Simulation summary

| Formula | Symmetry | System | Theory | Remark | Result |
|---|---|---|---|---|---|
| ZrPtPd2 | P4/mmm | - | r2SCAN+SOC | doubtful: the average over energy may be far from the value at the Fermi level itself, and can even change the other way | density of states N(E) averaged over approximately EF ± 0.4 eV 0.432 states/eV per atom |
| Ta-W-Mo compound TaW3Mo2 | P4/mmm, No. 123 | - | DFT-HSE06 | - | density of states N(E) averaged over approximately EF ± 0.4 eV 0.342 states/eV per atom |
| ScPd7Ga2 | I4/mmm | Li substituting for Pd (4-fold site), 7.14% Li | DFT-r2SCAN | - | density of states N(E) averaged over approximately EF ± 0.4 eV 0.254 states/eV per atom |
| HfNiAl | P-62m | neutral Hf vacancy, 27-atom cell | DFT-PBEsol | - | density of states N(E) averaged over approximately EF ± 0.4 eV 0.563 states/eV per atom |
| Sr-Ca-Cu compound Sr2CaCu2 | P4/mbm, No. 127 | neutral Cu-site vacancy, 30-atom simulation cell | SOGGA | - | density of states N(E) averaged over approximately EF ± 0.4 eV 0.685 states/eV per atom |
| Mg-Ir-Al compound Mg2IrAl3 | R-3m, No. 166 | neutral Ir-site vacancy, 24-atom simulation cell | r2SCAN+SOC | - | density of states N(E) averaged over approximately EF ± 0.4 eV 0.320 states/eV per atom |
| lanthanum manganese iridium phosphide (La2MnIr3P4) | P-4m2, No. 115 | neutral antisite Mn on the P sublattice (site 1 of 3), 30-atom simulation cell | DFT-HSE06 | - | density of states N(E) averaged over approximately EF ± 0.4 eV 0.346 states/eV per atom; near-EF spin polarization 1.94 %; total spin magnetic moment of the cell 15.22 μ_B; maximum local spin moment 4.018 μ_B |
| δ-AuSn | - | Mo-on-Au substitution, 1 out of 16 | DFT (LDA) | - | density of states N(E) averaged over approximately EF ± 0.4 eV 0.443 states/eV per atom |